First-principles data

WC gives the (010) face of ordered CuTe$_{0.5}$Se$_{1.5}$ (Cc, no. 9) (11.4 Å thick film) (remark: doubtful: it includes the strain energy of another functional's geometry) a specific surface energy of 0.3 J/m².